First-principles data

HSE06 gives the Sn_In-H complex near the amorphous Al₂O₃/bixbyite In₂O₃(001) interface (in the bixbyite In₂O₃ region, d = 0.9 Å from interface 1) (remark: one site in one model; a metastable level; the passivant doesn't stay bonded at the defect; its depth differs with its charge; this method missed its lab check) an E(+1/0) − E_V in bixbyite In₂O₃ of 1.17 eV.